Calculated properties

Compound	Space group	Case	Method	Remark	Substitution energy E_sub [eV]
rhombohedral TaLaBa2O6	R-3, rhombohedral	Sr at the La position, 1 out of 4	MACE-MPA-0 (machine-learned potential)	-	2.4
hexagonal Al6ZrSc2	P6/mmm, hexagonal	Ti at the Zr position, 1 out of 6	LDA	doubtful: it includes the strain energy of another functional's geometry	0.6
tetragonal Pd3RhSc4	P4/mmm, tetragonal	Ni at the Pd position (next to 6 Pd and 8 Sc), 1 out of 12	r2SCAN+rVV10	-	0.9
cubic Co2MnGe	Fm-3m, cubic	Pt at the Mn position, 1 out of 8	PBEsol	-	1.1
monoclinic HgSr2O2Br2	C2/m, monoclinic	Zn at the Hg position, 1 out of 4	LDA	doubtful: it includes the strain energy of another functional's geometry	-1.2
orthorhombic Al6Cu2CoIr3	Pmm2, orthorhombic	Au at the Cu position (14-fold site), 1 out of 8	PBEsol	-	0.0
Cs2ZrBr5I	I4mm	K substituting for Cs, 1 in 8	r²SCAN	-	0.5
orthorhombic InZn3Au4	Pmma, orthorhombic	Pb at the In position, 1 out of 4	HSE06	doubtful	1.0
monoclinic WBaO4	C2/c, monoclinic	Ge at the O position, 1 out of 16	HSE06	-	7.4
hexagonal Ba4OBr6	P63mc, hexagonal	Sr at the Ba position (10-fold site), 1 out of 16	HSE06	-	0.4
tetragonal AgIrRu6	P4/mmm, tetragonal	Pt at the Ag position, 1 out of 4	HSE06	-	-2.5
MoNi2Si2	P4/mbm	Zn substituting for Si, 1 in 12	LDA	doubtful: it includes the strain energy of another functional's geometry	0.9